Calculated properties

According to CCSD(T)//ωB97X-D3(BJ), the gas-phase dissociative electron attachment e⁻ + SiH2ClI → SiHClI⁻ + H (remark: not checked against measurements) has a thermochemical threshold energy at 0 K of 1.20 eV. At the B2GP-PLYP-D3(BJ)//ωB97X-D3(BJ) level, the gas-phase DI channel e⁻ + ZrFCl2 → 2e⁻ + ZrCl2⁺ + F (remark: not checked against measurements) shows a thermochemical threshold energy at 0 K of 14.05 eV. At the r2SCAN-D4//ωB97X-D3(BJ) level, the gas-phase dissociative electron attachment e⁻ + SiH(OMe)3 → SiH(OMe)2⁻ + OCH3 (remark: not checked against measurements) shows a thermochemical threshold energy at 0 K of 3.75 eV. At the PBE0-D3(BJ)//ωB97X-D3(BJ) level, the gas-phase dissociative ionization e⁻ + InMe2(NHtBu) → InMe(NHtBu)⁺ + CH3 + 2 e⁻ (remark: not checked against measurements) shows a thermochemical threshold energy at 0 K of 8.45 eV. According to PBE0-D3(BJ)//ωB97X-D3(BJ), the gas-phase dissociative ionization e⁻ + SiEtCl2 → SiCl2 + C2H5⁺ + 2 e⁻ (remark: not checked against measurements) has a thermochemical threshold energy at 0 K of 10.16 eV. According to PBE0-D3(BJ)//ωB97X-D3(BJ), the gas-phase DEA channel SnCl3(NSi2H6) + e⁻ → SnCl3⁻ + NSi2H6 (remark: not checked against measurements) has a thermochemical threshold energy at 0 K of -0.82 eV. According to PBE0-D3(BJ)//ωB97X-D3(BJ), the polar dissociation of an isolated ZrH3(SH) molecule to ZrH2(SH)⁺ and H⁻ by electron impact (remark: not checked against measurements) has a thermochemical threshold energy at 0 K of 9.50 eV. According to B2GP-PLYP-D3(BJ)//ωB97X-D3(BJ), the gas-phase DI channel e⁻ + WF5Cl → 2e⁻ + WF5⁺ + Cl (remark: not checked against measurements) has a thermochemical threshold energy at 0 K of 12.32 eV. According to CCSD(T)//ωB97X-D3(BJ), the electron-attachment-induced fragmentation of vapor-phase SnFBr into SnBr⁻ and neutral F (remark: not checked against measurements) has a thermochemical threshold energy at 0 K of 3.62 eV. According to PBE0-D3(BJ)//ωB97X-D3(BJ), the gas-phase dissociative electron attachment e⁻ + CCl2I2 → CClI2⁻ + Cl (remark: not checked against measurements) has a thermochemical threshold energy at 0 K of 0.55 eV. According to CCSD(T)//ωB97X-D3(BJ), the polar dissociation of an isolated TiH2F2 molecule to TiHF2⁺ and H⁻ by electron impact (remark: not checked against measurements) has a thermochemical threshold energy at 0 K of 10.68 eV. At the CCSD(T)//ωB97X-D3(BJ) level, the gas-phase DEA channel C2F5I + e⁻ → CF2I⁻ + CF3 (parent molecule: pentafluoroiodoethane) (remark: not checked against measurements) shows a thermochemical threshold energy at 0 K of 1.41 eV. At the B2GP-PLYP-D3(BJ)//ωB97X-D3(BJ) level, the gas-phase dissociative electron attachment e⁻ + SiCl(NMe2) → Si(NMe2) + Cl⁻ (remark: not checked against measurements) shows a thermochemical threshold energy at 0 K of 0.94 eV. According to B2GP-PLYP-D3(BJ)//ωB97X-D3(BJ), the polar dissociation of an isolated BH2(AsH3) molecule to BH2⁻ and AsH3⁺ by electron impact (remark: not checked against measurements; a ground state's spin is unsure; the neutral has a lower form) has a thermochemical threshold energy at 0 K of 10.52 eV. At the B2GP-PLYP-D3(BJ)//ωB97X-D3(BJ) level, the ionizing electron–HfCl3(NiPr2) collision in the gas phase that yields the HfCl3 cation, a neutral NiPr2 fragment and 2 free electrons (remark: not checked against measurements) shows a thermochemical threshold energy at 0 K of 12.24 eV. At the ωB97M-V//ωB97X-D3(BJ) level, the polar dissociation of an isolated RhH(PF3)4 molecule to Rh(PF3)4⁺ and H⁻ by electron impact (remark: not checked against measurements) shows a thermochemical threshold energy at 0 K of 9.31 eV. At the r2SCAN-D4//ωB97X-D3(BJ) level, the gas-phase dissociative electron attachment e⁻ + InMe(SiH3) → InMe⁻ + SiH3 (remark: not checked against measurements) shows a thermochemical threshold energy at 0 K of 0.83 eV. At the PBE0-D3(BJ)//ωB97X-D3(BJ) level, the gas-phase dissociative electron attachment e⁻ + SiH3(hmds) → SiH3 + hmds⁻ (hmds: bis(trimethylsilyl)amido) (remark: not checked against measurements) shows a thermochemical threshold energy at 0 K of 1.95 eV. At the PBE0-D3(BJ)//ωB97X-D3(BJ) level, dissociative electron attachment to gas-phase ZrI2 yielding I⁻ and ZrI (remark: not checked against measurements; a ground state's spin is unsure) shows a thermochemical threshold energy at 0 K of 0.87 eV. At the B2GP-PLYP-D3(BJ)//ωB97X-D3(BJ) level, the gas-phase dissociative electron attachment e⁻ + Sn(GeH3)Cl3 → Sn(GeH3)Cl2⁻ + Cl (remark: not checked against measurements) shows a thermochemical threshold energy at 0 K of 0.34 eV. At the ωB97M-V//ωB97X-D3(BJ) level, the gas-phase ion-pair formation e⁻ + SnCl4(SMe2) → SnCl3(SMe2)⁺ + Cl⁻ + e⁻ (remark: not checked against measurements) shows a thermochemical threshold energy at 0 K of 6.53 eV. At the ωB97M-V//ωB97X-D3(BJ) level, the gas-phase dissociative electron attachment e⁻ + NEtMe → CH3CH2NCH2 + H⁻ (parent molecule: ethylmethylaminyl radical) (remark: not checked against measurements) shows a thermochemical threshold energy at 0 K of 0.71 eV. At the PBE0-D3(BJ)//ωB97X-D3(BJ) level, the electron-attachment-induced fragmentation of vapor-phase AlFCl into AlCl⁻ and neutral F (remark: not checked against measurements) shows a thermochemical threshold energy at 0 K of 4.33 eV. At the B2GP-PLYP-D3(BJ)//ωB97X-D3(BJ) level, the polar dissociation of an isolated Pt(CO)2 molecule to Pt(CO)⁻ and CO⁺ by electron impact (remark: not checked against measurements) shows a thermochemical threshold energy at 0 K of 14.97 eV. At the ωB97M-V//ωB97X-D3(BJ) level, the gas-phase dissociative ionization e⁻ + InMe3(SMe2) → InMe3⁺ + Me2S + 2 e⁻ (remark: not checked against measurements) shows a thermochemical threshold energy at 0 K of 8.61 eV. According to PBE0-D3(BJ)//ωB97X-D3(BJ), the gas-phase dissociative ionization e⁻ + NiF(dmamp) → Ni(dmamp)⁺ + F + 2 e⁻ (dmamp: 1-dimethylamino-2-methyl-2-propoxo) (remark: not checked against measurements) has a thermochemical threshold energy at 0 K of 11.48 eV. At the PBE0-D3(BJ)//ωB97X-D3(BJ) level, the gas-phase ion-pair formation e⁻ + Ti(SiMe3)Cl3 → Ti(SiMe3)Cl2⁺ (rearranged) + Cl⁻ + e⁻ (remark: not checked against measurements; a ground state's spin is unsure) shows a thermochemical threshold energy at 0 K of 7.59 eV. According to CCSD(T)//ωB97X-D3(BJ), the gas-phase dissociative ionization e⁻ + P(vinyl)2 → P(vinyl) + C2H3⁺ + 2 e⁻ (remark: not checked against measurements) has a thermochemical threshold energy at 0 K of 11.74 eV. At the CCSD(T)//ωB97X-D3(BJ) level, the gas-phase ion-pair formation e⁻ + CH2C≡CH → C2H⁻ + CH2⁺ + e⁻ (parent molecule: propargyl radical) (remark: not checked against measurements) shows a thermochemical threshold energy at 0 K of 13.55 eV. According to B2GP-PLYP-D3(BJ)//ωB97X-D3(BJ), the gas-phase dissociative electron attachment e⁻ + GeMe3(OPh) → GeMe2(OPh)⁻ + CH3 (remark: not checked against measurements) has a thermochemical threshold energy at 0 K of 1.42 eV. At the ωB97M-V//ωB97X-D3(BJ) level, the gas-phase dissociative ionization e⁻ + BMe2Et → BMeEt + CH3⁺ + 2 e⁻ (remark: not checked against measurements) shows a thermochemical threshold energy at 0 K of 14.20 eV. According to CCSD(T)//ωB97X-D3(BJ), the gas-phase dissociative electron attachment e⁻ + SiH3(NEtMe) → SiH3 + NEtMe⁻ (remark: not checked against measurements) has a thermochemical threshold energy at 0 K of 3.18 eV.